First-principles data

Compound  Symmetry  Case  Functional  Remark  Result
Pd2CaO4  I4_1/a, No. 88  neutral Ca on the Pd site (Ca_Pd), 28-site supercell  SOGGA  -  DOS within ~0.4 eV of EF 0.796 states/eV per atom
Ti5Al2C2N  R-3m  -  HSE06  -  DOS within ~0.4 eV of EF 0.293 states/eV per atom
TiSe2 (titanium diselenide)  P6_3/mmc, No. 194  2D sheet, 1 ML  r²SCAN+rVV10  -  DOS within ~0.2 eV of EF 0.274 states/eV per atom
Ag2Ba2AsSb  P-6m2, No. 187  (11-20) facet, t_film = 4.7 Å  PBEsol  -  γ_surf 0.71 J/m2
PdNi3Ti2Si2Ge2  C2, No. 5  -  PBEsol  -  calculated band gap 0.00 eV
Cu6Ni  C2/m, No. 12  (001) facet, t_film = 15.0 Å  PBEsol  -  mean NN distance 2.474 Å; vertical distance between the film's topmost and bottommost nuclei 13.73 Å; separation of the closest pair of atoms 2.448 Å
Fe2PtNi  I-4m2  (100) surface, 7.3 Å film  TM  doubtful: it includes the strain energy of another functional's geometry  γ_surf 2.76 J/m2
SnInCu6  P-6m2, No. 187  -  TASK  -  DOS within ~0.4 eV of EF 0.260 states/eV per atom